First-principles data

- Ge2Sc2Te5 (space group P-3m1), neutral H interstitial, 36-atom cell, from the pure elements: MACE-MPA-0 (machine-learned potential) (remark: doubtful: it includes the strain energy of another functional's geometry) ΔE<sub>f</sub> 1.95 eV
- BaCu<sub>3</sub>Ga<sub>4</sub> (space group P4/mmm, No. 123), neutral missing Cu atom (VCu) (5-fold site), 32-site supercell, all Δμ = 0 relative to the elemental phases: DFT-PBE ΔE<sub>f</sub> 0.26 eV
- HfNb3C4 (space group R-3m), neutral C interstitial, 32-atom cell, from the pure elements: MACE-MPA-0 (machine-learned potential) ΔE<sub>f</sub> 4.48 eV
- Al<sub>6</sub>MoTi (space group C2/m, No. 12), neutral O interstitial (O<sub>i</sub>), 24-site supercell, all Δμ = 0 relative to the elemental phases: r²SCAN+rVV10 ΔE<sub>f</sub> -2.04 eV
- Al<sub>4</sub>CoCu<sub>2</sub>Ir (space group Cmm2, No. 35), neutral missing Co atom (VCo), 32-site supercell, all Δμ = 0 relative to the elemental phases: DFT-r2SCAN ΔE<sub>f</sub> 2.04 eV
- GeSb<sub>2</sub>Se<sub>4</sub>, neutral Ge-on-Se antisite defect (GeSe) (site 4 of 4) in a sheet, 28-site supercell, all Δμ = 0 relative to the elemental phases: rev-vdW-DF2 (remark: doubtful) ΔE<sub>f</sub> 1.45 eV
- I<sub>4</sub>MgPb (space group P-3m1, No. 164), neutral missing Mg atom (VMg), 24-site supercell, all Δμ = 0 relative to the elemental phases: MACE-MPA-0 (machine-learned potential) (remark: doubtful: it includes the strain energy of another functional's geometry) ΔE<sub>f</sub> 4.46 eV
- O<sub>8</sub>ScTa<sub>2</sub>Y (space group P2, No. 3), neutral missing Ta atom (VTa) (site 1 of 2), 24-site supercell, all Δμ = 0 relative to the elemental phases: DFT-PBEsol ΔE<sub>f</sub> 17.60 eV
- LuScSi2O7 (space group C2), neutral O vacancy (site 1 of 4), 33-atom cell, from the pure elements: DFT-r2SCAN (remark: doubtful: it includes the strain energy of another functional's geometry) ΔE<sub>f</sub> 6.46 eV
- HfN<sub>2</sub>Zr (space group Pm, No. 6), neutral missing N atom (VN) (site 1 of 6), 24-site supercell, all Δμ = 0 relative to the elemental phases: DFT (LDA) (remark: doubtful: it includes the strain energy of another functional's geometry) ΔE<sub>f</sub> 4.55 eV
- Co2NiSi6 (space group P-3m1), neutral Si vacancy (next to 3 Co, 1 Ni and 6 Si), 36-atom cell, from the pure elements: PET-OMat-S (machine-learned potential) ΔE<sub>f</sub> 1.93 eV
- C15 cerium dialuminide, neutral Al-on-Ce antisite defect (AlCe), 24-atom supercell, Al-rich conditions: PET-OMat-S (machine-learned potential) ΔE<sub>f</sub> 0.15 eV
- FeSi-type ruthenium monosilicide, neutral missing Si atom (VSi), 32-atom supercell, Si-rich conditions: DFT-PBEsol ΔE<sub>f</sub> 3.25 eV
- Ta2NbN3 (space group Pmm2), neutral N vacancy (site 2 of 4), 24-atom cell, from the pure elements: DFT-PBEsol ΔE<sub>f</sub> 3.77 eV
- CsB3C5 (space group Amm2), neutral C-on-B antisite (next to 2 B and 1 C), 36-atom cell, from the pure elements: DFT (LDA) (remark: doubtful: it includes the strain energy of another functional's geometry) ΔE<sub>f</sub> -1.65 eV
- O<sub>9</sub>Pb<sub>3</sub>Ti<sub>2</sub>Zr (space group Pmm2, No. 25), neutral Zr-on-Pb antisite defect (ZrPb) (site 2 of 2), 30-site supercell, all Δμ = 0 relative to the elemental phases: DFT-PBE ΔE<sub>f</sub> -2.13 eV